* orthorhombic lithium thallium copper selenide (LiTl2CuSe2) (Ibam): r²SCAN+rVV10 formation energy per atom -0.59 eV atom⁻¹
* monoclinic C16H14CuN8 (P21/c): r²SCAN+rVV10 formation energy per atom 0.01 eV atom⁻¹
* orthorhombic Sc-Ni-Zn compound Sc2Ni2Zn (Immm): r2SCAN formation energy per atom -0.49 eV atom⁻¹
* orthorhombic Sr-Cu-Al compound SrCu3Al2 (Cmcm): r2SCAN formation energy per atom -0.27 eV atom⁻¹
* cubic copper chromium tin selenide (CuCr4SnSe8) (F-43m): r2SCAN formation energy per atom -0.70 eV atom⁻¹
* monoclinic potassium thallium rhenium chloride (KTl2ReCl8) (P2/m): r²SCAN+rVV10 formation energy per atom -1.21 eV atom⁻¹
* FrTaCl6 (C2/c): r²SCAN+rVV10 formation energy per atom -1.91 eV atom⁻¹
* triclinic CoNb3(PO4)6 (P1): r²SCAN+U formation energy per atom -2.57 eV atom⁻¹
* Ca2Au3Ga4Bi (P-4m2): r2SCAN formation energy per atom -0.49 eV atom⁻¹
* Y2Pt3GaSi4 (P-4m2): r2SCAN formation energy per atom -1.02 eV atom⁻¹
* tetragonal zirconium tantalum copper germanide (ZrTaCu2Ge4) (P4mm): r2SCAN formation energy per atom -0.34 eV atom⁻¹
* monoclinic ThI3Cl (C2/m): r²SCAN+rVV10 formation energy per atom -1.64 eV atom⁻¹
* monoclinic Mn-Co-Ga compound Mn9Co4Ga11 (Cm): r2SCAN formation energy per atom -0.14 eV atom⁻¹
* TiPdIn (Cmcm): r2SCAN formation energy per atom -0.49 eV atom⁻¹
* BaCa3Ga2 (Cmmm): r2SCAN formation energy per atom -0.23 eV atom⁻¹
* monoclinic cesium cerium chromium oxide (CsCeCr2O8) (C2/m): r²SCAN+U formation energy per atom -2.32 eV atom⁻¹